SrCm2HfO6 [P21/c] / r2SCAN / theoretical density 9.57 g/cm³ / formation energy with respect to competing phases 90 meV/atom / cohesive energy of the solid 6.76 eV atom⁻¹
rhombohedral Mo2Rb3Br9 [R3m] / r2SCAN / theoretical density 4.25 g/cm³ / formation energy with respect to competing phases 10 meV/atom / cohesive energy of the solid 3.17 eV atom⁻¹